Computed values

At the r2SCAN meta-GGA level, a BaAu$_{2}$GaSi(100) slab [P4/nmm] (t$_{film}$ = 4.5 Å) (remark: doubtful) shows an electronic density of states near the Fermi level (within about 0.2 eV) of 0.396 states/eV per atom. At the DFT (PBEsol) level, a Sc$_{2}$Zn$_{2}$Sn(100) slab [P4/mbm] (t$_{film}$ = 13.6 Å) shows an electronic density of states near the Fermi level (within about 0.2 eV) of 0.725 states/eV per atom. At the r2SCAN meta-GGA level, CrIr$_{2}$Rh [I$\bar{4}$m2] shows an electronic density of states near the Fermi level (within about 0.2 eV) of 0.886 states/eV per atom, a mean carrier speed at the Fermi energy of 4.489 10⁵ m/s, a degree of spin polarisation around E$_{F}$ of 20.61 % and a largest local spin magnetic moment μ$_{spin}$ of 2.312 Bohr magnetons. At the DFT (PBEsol) level, a BaCu$_{2}$In(11$\bar{2}$0) slab [R$\bar{3}$m] (t$_{film}$ = 4.5 Å) shows an electronic density of states near the Fermi level (within about 0.2 eV) of 0.890 states/eV per atom. According to HISS, a RuNi(11$\bar{2}$0) slab [P3m1] (t$_{film}$ = 6.6 Å) has an electronic density of states near the Fermi level (within about 0.2 eV) of 0.617 states/eV per atom. At the PBEsol+D3(BJ) level, the (101) surface of CaCu4Zn4 [I4/m] (7.6 Å film) (remark: doubtful) shows an electronic density of states near the Fermi level (within about 0.2 eV) of 0.432 states/eV per atom. According to HSE06 hybrid DFT, a V$_{2}$Ir$_{3}$Al(110) slab [P4/mmm] (t$_{film}$ = 3.9 Å) has an electronic density of states near the Fermi level (within about 0.2 eV) of 0.633 states/eV per atom. At the r2SCAN+D3(BJ)-ATM+SOC level, a SrCu$_{2}$Si$_{2}$(100) slab [I4/mmm] (t$_{film}$ = 6.2 Å) (remark: doubtful) shows an electronic density of states near the Fermi level (within about 0.2 eV) of 0.428 states/eV per atom. According to DFT (PBEsol), Y3Cu4Zn2 [C2/m] has an electronic density of states near the Fermi level (within about 0.2 eV) of 0.655 states/eV per atom. At the r2SCAN+rVV10 level, an ordered Hf$_{0.25}$Zr$_{0.25}$Ti$_{0.5}$N(110) slab [P4mm] (t$_{film}$ = 8.8 Å) shows an electronic density of states near the Fermi level (within about 0.2 eV) of 0.444 states/eV per atom. At the r2SCAN+SOC level, a Ba$_{4}$Mg$_{5}$La(110) slab [P4/mmm] (t$_{film}$ = 8.9 Å) shows an electronic density of states near the Fermi level (within about 0.2 eV) of 1.186 states/eV per atom. According to DFT-LDA, a TiNb$_{7}$(100) slab [I4/mmm] (t$_{film}$ = 11.5 Å) has an electronic density of states near the Fermi level (within about 0.2 eV) of 1.536 states/eV per atom. At the r2SCAN+SOC level, Nb$_{5}$S$_{4}$ [I4/m] shows an electronic density of states near the Fermi level (within about 0.2 eV) of 0.502 states/eV per atom. At the HISS level, a Pt$_{8}$PdCu$_{2}$(001) slab [C2/m] (t$_{film}$ = 11.8 Å) shows an electronic density of states near the Fermi level (within about 0.2 eV) of 0.575 states/eV per atom. At the DFT (PBEsol) level, a ZrAsS(100) slab [Immm] (t$_{film}$ = 3.6 Å) shows an electronic density of states near the Fermi level (within about 0.2 eV) of 0.086 states/eV per atom. At the SG4 level, the (10-11) surface of AgCu8 [R-3] (3.8 Å film) shows an electronic density of states near the Fermi level (within about 0.2 eV) of 0.327 states/eV per atom.